compound  symmetry  case  functional  remark  result
tetragonal AgGa2AsS2  I-4m2  -  PET-MAD-S 1.6 (machine-learned potential)  -  highest phonon frequency at q = 0 for the cell used in the calculation 332.8 cm-1
monoclinic Sr4PbTe3Se2  Cm  -  PBEsol  -  highest phonon frequency at q = 0 for the cell used in the calculation 150.5 cm-1; mixing energy relative to Sr4PbSe5 and Sr4PbTe5 in the I4/m structure 17.25 meV atom⁻¹
SrCaTi2SnO8  Cm  -  r2SCAN  -  highest phonon frequency at q = 0 for the cell used in the calculation 682.7 cm-1
cubic CaBr2  Fm-3m  -  r2SCAN  -  highest phonon frequency at q = 0 for the cell used in the calculation 199.4 cm-1
Mg2NiO3  Immm  -1% uniaxial strain along [100]  PBEsol  -  highest phonon frequency at q = 0 for the cell used in the calculation 544.0 cm-1; highest spin magnetic moment among all atomic sites 1.450 Bohr magnetons; strain energy per atom 0.836 meV atom⁻¹; stress along the uniaxial loading direction (positive for tension) -2.946 GPa
orthorhombic MnTe  Cmc21  -1.2% (100) biaxial strain  SevenNet-0+D3(BJ) (machine-learned potential)  -  highest phonon frequency at q = 0 for the cell used in the calculation 184.6 cm-1
NaLi2Bi  Immm  -  WC  -  highest phonon frequency at q = 0 for the cell used in the calculation 337.9 cm-1
rhombohedral AlCu3  R-3m  -  EAM (force field)  -  highest phonon frequency at q = 0 for the cell used in the calculation 286.6 cm-1
LiZrPdGa  I-4m2  -  PBEsol  -  highest phonon frequency at q = 0 for the cell used in the calculation 408.8 cm-1
monoclinic GaAlB2As3P  Pm  -  HSE06  -  highest phonon frequency at q = 0 for the cell used in the calculation 693.6 cm-1; mixing energy relative to GaAlB2P4 and GaAlB2As4 in the Pm structure -30.59 meV atom⁻¹
orthorhombic PdPtAg2  F222  -  PET-MAD-S 1.6 (machine-learned potential)  -  highest phonon frequency at q = 0 for the cell used in the calculation 195.0 cm-1; mixing energy relative to PdAg and PtAg in the I41/amd structure -6.612 meV atom⁻¹
monoclinic Sb4O2S2TeSe  Cm  -  SevenNet-0+D3(BJ) (machine-learned potential)  -  highest phonon frequency at q = 0 for the cell used in the calculation 552.6 cm-1; mixing energy relative to Sb2OSSe and Sb2OSTe in the C2/m structure 1.819 meV atom⁻¹
MgWO4  I41/a  -  PBEsol  -  highest phonon frequency at q = 0 for the cell used in the calculation 879.6 cm-1
LaTlSTe  R3m  -  r2SCAN  -  highest phonon frequency at q = 0 for the cell used in the calculation 212.9 cm-1
Ge  Cmcm  -  r2SCAN  -  highest phonon frequency at q = 0 for the cell used in the calculation 295.5 cm-1
trigonal CaMg2N2  P-3m1  -  PBEsol  -  highest phonon frequency at q = 0 for the cell used in the calculation 528.8 cm-1
tetragonal TaPd3Si2  P4/mmm  -  PET-MAD-S 1.6 (machine-learned potential)  -  highest phonon frequency at q = 0 for the cell used in the calculation 287.7 cm-1
In4As3N  Pm-3m  -  SevenNet-0 (machine-learned potential)  -  highest phonon frequency at q = 0 for the cell used in the calculation 151.7 cm-1
wurtzite SiGe  P63mc  -  PET-OMat-S (machine-learned potential)  -  highest phonon frequency at q = 0 for the cell used in the calculation 397.6 cm-1
tetragonal WO3  P4/ncc  +1% (001) biaxial strain  MACE-MPA-0 (machine-learned potential)  doubtful  highest phonon frequency at q = 0 for the cell used in the calculation 1027 cm-1; strain energy per atom 1.968 meV atom⁻¹; avg. in-plane stress (+ = tension) 3.051 GPa
tetragonal Zr4AuGa  I422  -  MACE-MPA-0 (machine-learned potential)  -  highest phonon frequency at q = 0 for the cell used in the calculation 158.0 cm-1
tetragonal MoO3  P-421m  -  r2SCAN  -  highest phonon frequency at q = 0 for the cell used in the calculation 1018 cm-1
triclinic MgAgGaSe2S  P1  -  HSE06  -  highest phonon frequency at q = 0 for the cell used in the calculation 381.5 cm-1; mixing energy relative to MgAgGaSe3 and MgAgGaS3 in the Cm structure -4.097 meV atom⁻¹
rock-salt NaBr  -  -  PBEsol  -  highest phonon frequency at q = 0 for the cell used in the calculation 150.7 cm-1